DFT-r2SCAN run on single Pd adatom on the Si-terminated surface of the MnP-type PdSi(001) slab, unreconstructed surface, lowest-energy termination (remark: not checked against measurements; its lowest form is 2 × Si vacancy plus 2 × Si adatom plus Pd adatom; a lower path may exist; a lower form of the defect may exist; may depend on the cell's size; this ideal face wouldn't be stable in equilibrium) finished: Vineyard attempt frequency (across [010]) = 27 THz, magnitude of the saddle's imaginary frequency (across [010]) = 1.7 THz
DFT-r2SCAN run on the Si vacancy on Si-terminated C11b WSi2(101), ideal cut, lowest-energy termination (remark: not checked against measurements; this ideal face wouldn't be stable in equilibrium) finished: Vineyard attempt frequency (across [010]) = 29 THz, magnitude of the saddle's imaginary frequency (across [010]) = 1.3 THz